* bare Cu(100), surface Cu atom (bonded to 8 Cu, and to Si of the adsorbate; level with the adsorbate-free surface's top heavy atom) beside reacted trisilylamine (split into H8NSi3 (on Cu) and H (on Cu)), coverage 0.99 per nm²: r2SCAN on r2SCAN+rVV10 geometries (remark: other products may be lower) Bader charge of Cu (ground state) -0.03 e, Bader charge of Cu (with the core hole, counting its charge) 0.45 e